First-principles data

GeSiO4 (C222_1), substitutional bismuth impurity at the germanium site, 1 in 4 by DFT-PBE => total magnetization of the cell 1 μB, largest single-site spin moment (m_max) 0.284 μB
Si2GeSn(11-20) surface (P3m1), 4.1 Å film, hydrogen-capped by rSCAN => E_vac − E_VBM 5.7 eV
Ta4WTiC6 (C2/m), (010) surface, 4.7 Å film by DFT-PBE => γ_surf 3.5 J m⁻²
TiTa2NbC4 (P2/m), neutral Ti vacancy, 32-atom cell, from the pure elements by PET-OMAD-S (machine-learned potential) => defect formation energy 5.8 eV
wurtzite InAs(11-20) surface, 12.9 Å film by DFT-PBEsol => electron affinity (EA) 4.3 eV [experimental value: InAs (phase not stated): electron affinity = 4.9 eV (vacuum-cleaved surface)]
In2NAs(11-20) surface (P3m1), 5.8 Å film by DFT-PBEsol => avg. NN distance rNN 2.237 Å, vertical distance between the film's topmost and bottommost nuclei 4.847 Å, minimum interatomic distance 2.069 Å
GaAl2BN4 (Fmm2), neutral boron antisite on the gallium site, 32-atom cell, from the pure elements by PET-OMat-S (machine-learned potential) => defect formation energy -0.5 eV
MoPtNi (Imm2), neutral Pt-on-Ni antisite, 27-atom cell by DFT-PBEsol => average outward displacement of the defect's nearest neighbors 0.028 Å, maximum host-atom displacement 0.047 Å
In6Se5S (Cm) by PBE+D3(BJ) => enthalpy of formation -0.5 eV per atom
Zn3CdS2Se2 (Pm) by Stillinger-Weber (force field) => vt (polycrystal) 2.747 km s⁻¹, Debye temperature ΘD from the average sound velocity 323.5 K
LiAsSe2(110) surface (C2/m), 10.9 Å film by optB86b-vdW => E_vac − E_VBM 5.2 eV
Bi3SbTe6 (Cm), 2D sheet, 1 layer by PBE+D3(BJ) => electron affinity (EA) 4.3 eV
In4Sb2AsP (P-42m), neutral phosphorus antisite on the antimony site, 32-atom cell by DFT-PBE => average outward displacement of the defect's nearest neighbors -0.202 Å, maximum host-atom displacement 0.203 Å
CsGaS2-mC16(001) surface, 11.0 Å film by DFT-HSE06 => theoretical Eg 3.7 eV
Pb2Si3C5(100) surface (C2), 15.0 Å film by PET-OMat-S (machine-learned potential) => γ_surf 1.4 J m⁻²
Fe5Ni2 (C2/m), (100) surface, 8.2 Å film by DFT-PBEsol => average DOS within approximately ±0.2 eV of the Fermi level 1.133 states/eV per atom, DOS spin polarization near EF -41.43 %, largest single-site spin moment (m_max) 2.598 μB
InGaSbBi (R3m), neutral Sb vacancy, 28-atom cell by r2SCAN+D4 => average DOS within approximately ±0.4 eV of the Fermi level 0.287 states/eV per atom
calcite-type SrCO3, substitutional cadmium impurity at the strontium site, 1 in 8 by DFT-r2SCAN => substitutional energy 4.8 eV
KNa2AsO4(100) surface (I-42m), 11.5 Å film by r2SCAN+D3(BJ)-ATM => E_vac − E_VBM 6.6 eV
cubic GaAs, neutral arsenic vacancy, 32-atom cell by DFT (LDA) (remark: doubtful) => total magnetization of the cell 0.000 μB, largest single-site spin moment (m_max) 0.000 μB
IrPtSi2, (100) film, about 7 Å thick (on the ordered crystal's own axes) by DFT-r2SCAN => average DOS within approximately ±0.2 eV of the Fermi level 0.434 states/eV per atom
Ga4TeSe2S (P2/m), sheet, 2 layers by PBE+D4 => electron affinity (EA) 3.8 eV
rock-salt TiC (Fm-3m) by vdW-DF2 (remark: doubtful: it includes the strain energy of another functional's geometry) => enthalpy of formation -0.9 eV per atom [experimental value: formation enthalpy = -184.1 kJ/mol (298.15 K, oxygen bomb calorimetry)]
Bi2Sb2SeTe5, neutral bismuth antisite on the antimony site in a sheet, 20-atom cell by DFT-PBE => distance between the outermost atomic planes 7.500 Å, average outward displacement of the defect's nearest neighbors 0.051 Å, maximum host-atom displacement 0.080 Å
Li2ZnCl4 (I41/amd), Se substituting for Cl, 1 in 16 by optB88-vdW (remark: doubtful) => total magnetization of the cell 1 μB, largest single-site spin moment (m_max) 0.760 μB
Al3NO3 (R-3m), neutral oxygen self-interstitial, 28-atom cell by HSE06@PBE => theoretical max. energy gap near EF 4.135 eV, theoretical energy gap between occupied and unoccupied states 4.135 eV
ZrTiO4(001) surface (P2_1), 5.1 Å film by DFT-PBE => E_vac − E_VBM 4.5 eV
Cs2PdCl4 (P4/mmm), substitutional gallium impurity at the palladium site, 1 in 4 by DFT-PBEsol => unit-cell parameter a 7.284 Å, lattice constant c 4.838 Å, mean dopant-site bond length (CN = 4) 2.178 Å, change in average atomic volume 2.001 %
CoPdGe2 (Pmn2_1) by DFT-r2SCAN => average DOS within approximately ±0.2 eV of the Fermi level 0.329 states/eV per atom
In2PAs(11-20) surface (P3m1), 6.3 Å film by HSE06@PBE => theoretical Eg 1.7 eV
Mo3SeS5, 2D sheet by WC (remark: doubtful) => electron affinity (EA) 4.3 eV
TiSnO4 (P63mc) by SCAN (remark: doubtful: it includes the strain energy of another functional's geometry) => formation energy referenced to the P63/mmc phases of TiO2 and SnO2 -27.41 meV per atom